r²SCAN predicts that Nb segregated at the Σ5 (310)[001] symmetric tilt grain boundary in fcc Cu (one solute atom per 0.81 nm²) (remark: not checked against measurements) has a solute segregation energy at the as-cleaved fracture surface, no redistribution to more stable sites, relative to a substitutional site in bulk Cu (negative means attraction to the surface) of 0.37 eV.